DFT results

1. Ca3Rh3Zn8 [Immm]: DFT (r2SCAN) reflectance at 450 nm 61 %, reflectance at 550 nm 65 %, reflectance at 633 nm 65 %, reflectance at 650 nm 66 %
2. Zn8Ga6Al [R-3]: DFT (r2SCAN) reflectance at 450 nm 86 %, reflectance at 550 nm 86 %, reflectance at 633 nm 85 %, reflectance at 650 nm 84 %
3. holmium monosulfide [Fm-3m]: DFT (r2SCAN) reflectance at 450 nm 52 %, reflectance at 550 nm 82 %, reflectance at 633 nm 89 %, reflectance at 650 nm 89 %
4. BaIr2B2 [I4/mmm]: DFT (r2SCAN) reflectance at 450 nm 35 %, reflectance at 550 nm 36 %, reflectance at 633 nm 33 %, reflectance at 650 nm 33 %
5. SrIrCu3 [Cmcm]: DFT (r2SCAN) reflectance at 450 nm 50 %, reflectance at 550 nm 53 %, reflectance at 633 nm 52 %, reflectance at 650 nm 53 %
6. VFeCoNi [Pmmm]: DFT (r2SCAN) reflectance at 450 nm 62 %, reflectance at 550 nm 68 %, reflectance at 633 nm 66 %, reflectance at 650 nm 66 %
7. AgAu2 [Cmcm]: DFT (r2SCAN) reflectance at 450 nm 40 %, reflectance at 550 nm 84 %, reflectance at 633 nm 93 %, reflectance at 650 nm 93 %
8. Ti6MnP2 [P-62m]: DFT (r2SCAN) reflectance at 450 nm 48 %, reflectance at 550 nm 54 %, reflectance at 633 nm 59 %, reflectance at 650 nm 60 %
9. Hf10Sn7 [P-31m]: DFT (r2SCAN) reflectance at 450 nm 45 %, reflectance at 550 nm 46 %, reflectance at 633 nm 49 %, reflectance at 650 nm 49 %
10. Ca2Rh3P2 [C2/m]: DFT (r2SCAN) reflectance at 450 nm 42 %, reflectance at 550 nm 44 %, reflectance at 633 nm 48 %, reflectance at 650 nm 50 %
11. La5BiS4 [I4/mmm]: r²SCAN+rVV10 reflectance at 450 nm 22 %, reflectance at 550 nm 22 %, reflectance at 633 nm 20 %, reflectance at 650 nm 22 %
12. La2Ru [P42/mnm]: DFT (r2SCAN) reflectance at 450 nm 52 %, reflectance at 550 nm 55 %, reflectance at 633 nm 54 %, reflectance at 650 nm 55 %